At the LAK on r2SCAN geometries level, an In atom (bonded to 5 O; 3.63 Å from the defect) at interstitial H (charge +1; as a hydroxyl; nearest metals Zn at 2.5 Å, Ga at 2.5 Å, Zn at 2.5 Å, Ga at 2.7 Å and Zn at 3.0 Å) in InGaZnO4 in a low-density amorphous state at 5.53 g/cm³ (remark: such values missed their lab check, which had only other elements; a learned potential made the glass) shows a nuclear quadrupole interaction constant C_Q(¹¹⁵In) of 515 MHz.